Calculations on CdMg2Se3 [Cc, monoclinic] with GLLB-SC yield a theoretical bandgap Eg from the GLLB-SC potential of 3.63 eV.
With GLLB-SC, we obtain for Pb2BrCl3 [C2/m, monoclinic] a theoretical bandgap Eg from the GLLB-SC potential of 5.22 eV.
With GLLB-SC, we obtain for Al15BiAg16Te8Se24 [P1, triclinic] a theoretical bandgap Eg from the GLLB-SC potential of 2.25 eV.
Calculations on Ba3Si4P6 [P21/m, monoclinic] with GLLB-SC yield a theoretical bandgap Eg from the GLLB-SC potential of 1.33 eV.